Calculated properties

HSE06 on r²SCAN geometries gives an O atom (neighbours Ga at 1.83 Å (which has 3 O), Ga at 1.89 Å (5 O), Ga at 1.99 Å (5 O); 2.93 Å from the defect) at an O vacancy (charge +1; the missing O was bonded to 3 Ga; nearest metals Ga at 1.8 Å, Ga at 1.8 Å, Ga at 2.1 Å, Ga at 3.6 Å and Ga at 3.7 Å) in amorphous In-Ga-O with In:Ga = 1:5 (remark: not checked against measurements; a learned potential made the glass; this form is never the stable one in HSE06) an isotropic ¹⁷O hyperfine coupling of -53.8 MHz, a principal ¹⁷O hyperfine value (smallest in size) of -42.0 MHz, a principal ¹⁷O hyperfine value (middle in size) of -42.3 MHz and a principal ¹⁷O hyperfine value (largest in size) of -77.1 MHz.
HSE06 gives Si_P in free-standing monolayer phosphorene (remark: such values missed their lab check) a transition level above valence band (0/-1) of 1.03 eV, a transition level below conduction band (0/-1) of 0.56 eV and a transition level relative to the vacuum level (0/-1) of -4.43 eV.
scalar-relativistic r²SCAN gives a neutral H atom interacting with a neutral P atom in vacuum (lowest-energy state found, with respect to the isolated atoms) (remark: not checked against measurements) an interaction energy (0.25 Å apart) of 252.4 eV, an interaction energy (0.3 Å apart) of 178.5 eV, an interaction energy (0.35 Å apart) of 132.3 eV, an interaction energy (0.4 Å apart) of 100.7 eV, an interaction energy (0.45 Å apart) of 77.47 eV and an interaction energy (0.5 Å apart) of 59.71 eV.
r2SCAN predicts that interstitial N next to interstitial O in diamond cubic Si (Fd-3m) (charge +1, Cs symmetry, local vibrational mode: the 6th highest of 6) has a share of the mode's kinetic energy (on the defect's O) of 0.33, a share of the mode's kinetic energy (on a Si 1.75 Å from the defect's N) of 0.17, a share of the mode's kinetic energy (on a Si 1.74 Å from the defect's N) of 0.10, a share of the mode's kinetic energy (on a Si 1.78 Å from the defect's O) of 0.09, a share of the mode's kinetic energy (on a Si 1.72 Å from the defect's N) of 0.07 and a share of the mode's kinetic energy (on the defect's N) of 0.02.